Task: estimate the r²SCAN result for CaSiN2 (Pbca).
Answer: elastic stiffness C11 249 GPa, elastic stiffness C12 33.4 GPa, elastic stiffness C13 125 GPa, elastic stiffness C22 266 GPa, elastic stiffness C23 114 GPa and elastic stiffness C33 295 GPa

Task: estimate the r²SCAN+U result for monoclinic Ni2Rh3O8 (No. 12).
Answer: elastic stiffness C46 -2.7 GPa

Task: estimate the r²SCAN result for orthorhombic YMgGa3 (No. 63).
Answer: elastic stiffness C44 52.1 GPa, elastic stiffness C55 45.4 GPa and elastic stiffness C66 31.2 GPa

Q: What does r²SCAN give for orthorhombic CuAlSnS4 (No. 74)?
A: The elastic stiffness C11 is 153 GPa, the elastic stiffness C12 is 35.2 GPa, the elastic stiffness C13 is 68.6 GPa, the elastic stiffness C22 is 162 GPa, the elastic stiffness C23 is 68.8 GPa and the elastic stiffness C33 is 126 GPa.

Q: What does r²SCAN give for NdTaO4 (P2/c)?
A: The elastic stiffness C44 is 70.7 GPa, the elastic stiffness C55 is 71.9 GPa, the elastic stiffness C66 is 71.3 GPa, the elastic stiffness C15 is 18.5 GPa, the elastic stiffness C25 is -11.5 GPa and the elastic stiffness C35 is 9.3 GPa.

Q: What does r²SCAN+U+rVV10 give for monoclinic Cs3TiBr6 (No. 15)?
A: The elastic stiffness C11 is 16.2 GPa, the elastic stiffness C12 is 8.4 GPa, the elastic stiffness C13 is 9.0 GPa, the elastic stiffness C22 is 27.2 GPa, the elastic stiffness C23 is 12.1 GPa and the elastic stiffness C33 is 19.8 GPa.

Q: What does r²SCAN give for monoclinic K2H2P2O6·2H2O (No. 14)?
A: The elastic stiffness C46 is -0.6 GPa.

Q: What does r²SCAN+U give for rhombohedral KV(SO4)2 (No. 148)?
A: The elastic stiffness C11 is 95.1 GPa, the elastic stiffness C12 is 9.0 GPa, the elastic stiffness C13 is 15.4 GPa, the elastic stiffness C33 is 22.7 GPa, the elastic stiffness C44 is 26.9 GPa and the elastic stiffness C14 is 9.1 GPa.

Task: estimate the r²SCAN result for monoclinic Ti6CO2N3 (No. 12).
Answer: elastic stiffness C44 187 GPa, elastic stiffness C55 178 GPa, elastic stiffness C66 152 GPa, elastic stiffness C15 -21.8 GPa, elastic stiffness C25 22.0 GPa and elastic stiffness C35 0.1 GPa

Q: What does r²SCAN give for orthorhombic Nb5Sn (No. 65)?
A: The elastic stiffness C11 is 230 GPa, the elastic stiffness C12 is 135 GPa, the elastic stiffness C13 is 137 GPa, the elastic stiffness C22 is 254 GPa, the elastic stiffness C23 is 128 GPa and the elastic stiffness C33 is 241 GPa.

Q: What does r²SCAN+rVV10 give for rhombohedral CdAlSbS (No. 160)?
A: The elastic stiffness C11 is 96.1 GPa, the elastic stiffness C12 is 39.1 GPa, the elastic stiffness C13 is 35.1 GPa, the elastic stiffness C33 is 106 GPa, the elastic stiffness C44 is 20.0 GPa and the elastic stiffness C14 is -8.3 GPa.

Task: estimate the r²SCAN result for L12 ScIr3.
Answer: elastic stiffness C11 358 GPa, elastic stiffness C12 219 GPa and elastic stiffness C44 179 GPa

Task: estimate the r²SCAN result for FeGa2SeS3 (P1).
Answer: elastic stiffness C45 -0.4 GPa, elastic stiffness C46 -0.2 GPa and elastic stiffness C56 0.6 GPa

Task: estimate the r²SCAN result for monoclinic RbInF4·2H2O (No. 15).
Answer: elastic stiffness C11 55.8 GPa, elastic stiffness C12 23.6 GPa, elastic stiffness C13 21.5 GPa, elastic stiffness C22 32.0 GPa, elastic stiffness C23 11.0 GPa and elastic stiffness C33 33.8 GPa

Q: What does r²SCAN give for tetragonal CaYIn6 (No. 123)?
A: The elastic stiffness C11 is 80.6 GPa, the elastic stiffness C12 is 36.8 GPa, the elastic stiffness C13 is 35.1 GPa, the elastic stiffness C33 is 81.3 GPa, the elastic stiffness C44 is 29.2 GPa and the elastic stiffness C66 is 30.0 GPa.

Task: estimate the r²SCAN+rVV10 result for monoclinic C7H5F2NO (No. 4).
Answer: elastic stiffness C11 30.4 GPa, elastic stiffness C12 9.6 GPa, elastic stiffness C13 9.4 GPa, elastic stiffness C22 30.7 GPa, elastic stiffness C23 9.8 GPa and elastic stiffness C33 16.9 GPa